Simulation summary

| compound | space group | system | theory | remark | result |
|---|---|---|---|---|---|
| single Cu atom on free-standing graphene with a mono-H-terminated divacancy (4 rim atoms, one H each) | - | where it lands, in a periodic sheet of 74 atoms | r2SCAN+rVV10 | - | work function of the face carrying the atom 4.20 eV |
| Pt | Fm-3m, No. 225 | freestanding 2.94 nm thick membrane with (100) surface orientation, made, 15 atomic layers | r2SCAN on rescaled PBEsol geometries | this method missed its lab check on elements' work functions | Φ 5.76 eV |